DFT results

crystal	system	functional	remark	result
substitutional Ga on an Hf site near the amorphous HfO₂/amorphous InGa₃Zn₂O₈ interface	d = 1.9 Å from interface 1 into a-HfO₂, local coordination 6 × O	HISS	one site in one model; a metastable level in HSE06; involves a charge at which the stack's own anions bond to each other; not converged with the cell's size; the same calculation in HSE06 missed its lab check	+1/0 CTL referenced to the VBM of amorphous InGa₃Zn₂O₈ 2.79 eV
extra In atom at an interstitial site near the amorphous Al₂O₃/amorphous InGa₃Zn₂O₈ interface	2.8 Å into the amorphous InGa3Zn2O8 from interface 1, bonded to 6 O at charge +3, bonded to 1 Ga + 3 O at charge +1	DFT (r2SCAN)	one site in one model; a metastable level in HSE06; the glass itself may hold the carrier; the same calculation in HSE06 missed its lab check	+2/+1 CTL referenced to the VBM of amorphous InGa₃Zn₂O₈ 1.70 eV